DFT results

* VFe2Al intermetallic (Fm-3m): r²SCAN ΔHf -0.28 eV atom⁻¹